Simulation summary

* HfFe2Al (Immm): DFT-HSE06 (remark: doubtful: the cell isn't fully relaxed) N(E) within ~0.4 eV of EF 0.192 states/eV per atom, spin polarization near the Fermi level -65.77 %, largest atomic spin magnetic moment 0.802 μ_B
* Cu2AgCo2 (R3m, No. 160), Al-for-Cu substitution (AlCu) (next to 6 Co and 6 Cu), 1 in 14: DFT-r2SCAN (remark: doubtful) total spin magnetic moment of the cell 25.9 μ_B
* (110) MoZrN surface (P4/nmm, No. 129), 9.0 Å film: DFT-HSE06 electron work function 3.66 eV
* AlGa4Cu3La2 (P-4m2, No. 115), neutral antisite La on the Ga sublattice (LaGa) (site 1 of 3), 30-atom cell, from the pure elements: DFT-PBEsol (remark: doubtful) E_form 1.86 eV
* FeSn2 (iron distannide) (Fmmm, No. 69), Pb-for-Fe substitution (PbFe), 1 in 12: DFT-PBEsol (remark: doubtful) N(E) within ~0.4 eV of EF 0.611 states/eV per atom, spin polarization near the Fermi level -0.90 %, total spin magnetic moment of the cell 0.594 μ_B, largest atomic spin magnetic moment 1.930 μ_B
* RbKS (Pnma), (010) surface, 9.9 Å film: N12-SX (remark: doubtful: it includes the strain energy of another functional's geometry) surface energy per unit area 0.29 J/m^2
* NbRh8 (I4/mmm), (001) surface, 3.8 Å film: DFT-r2SCAN electron work function 4.93 eV
* AlCo2Si2 (P-3m1, No. 164): TM N(E) within ~0.4 eV of EF 0.339 states/eV per atom
* TaMn3Ni12 (P4/mmm), Fe substituting for Ni (site 3 of 5), 4.17% Fe: DFT-r2SCAN N(E) within ~0.4 eV of EF 0.563 states/eV per atom, spin polarization near the Fermi level -21.60 %, total spin magnetic moment of the cell 34.34 μ_B, largest atomic spin magnetic moment 3.688 μ_B
* Sc2N (R-3m), (11-20) surface, 9.6 Å film: DFT-PBEsol electron work function 3.12 eV
* UBa2Na2O2S4 (P-1, No. 2), Cl-for-O substitution (ClO), 1 in 6: vdW-DF2 total spin magnetic moment of the cell 0.997 μ_B, largest atomic spin magnetic moment 1.116 μ_B
* N2S3Cl2 (chlorothiodithiazyl chloride) (P21, No. 4), free-standing 2D crystal, 2 layers: r2SCAN+D4 cleavage energy 0.26 J/m^2
* Al3Pd4La2Si (P-4m2, No. 115): DFT-HSE06 N(E) within ~0.4 eV of EF 0.493 states/eV per atom
* (11-20) ScY2N3 surface (P-3m1, No. 164), 6.7 Å film: r2SCAN+SOC (remark: doubtful: it includes the strain energy of another functional's geometry) surface energy per unit area 2.22 J/m^2
* CuNi6Fe5 (Cmmm, No. 65): PBEsol+DMFT largest long-lived d-shell local moment in the paramagnetic state 2.255 μ_B, maximum short-time (τ = 0) d-shell moment 2.584 μ_B
* Al2GaInP4 (P2221, No. 17), neutral antisite P on the In sublattice (PIn), 32-atom cell: TASK calculated maximum gap around the Fermi energy 0.826 eV, calculated E_gap (HOMO-LUMO) 0.000 eV
* (0001) IrSr3N3 surface (P63/m, No. 176), 10.5 Å film: r2SCAN+D3(BJ) surface energy per unit area 0.89 J/m^2
* (100) Zn2Ag4Ca surface (I4/mmm, No. 139), 10.4 Å film: DFT-PBEsol electron work function 4.09 eV
* Ca3Pd2 (P4/mbm), (101) surface, 14.5 Å film: DFT-PBEsol electron work function 2.96 eV
* (11-20) Cd3Mg2Se3Te2 surface (R3m, No. 160), 6.6 Å film: DFT-r2SCAN EA 3.63 eV
* Ni2BiS (Pmma), sheet, 1 layer: DFT (LDA) (remark: doubtful: it includes the strain energy of another functional's geometry) formation energy per atom -0.21 eV atom⁻¹
* (110) Rh5Ru4 surface (I4/mmm, No. 139), 11.3 Å film: DFT (LDA) N(E) within ~0.2 eV of EF 1.315 states/eV per atom
* Sc2AsSb (P4/mmm): HISS+SOC N(E) within ~0.2 eV of EF 0.067 states/eV per atom
* Pd6HfSc (P63/mmc, No. 194), neutral Hf vacancy defect (VHf), 32-atom cell, from the pure elements: DFT-r2SCAN E_form 5.31 eV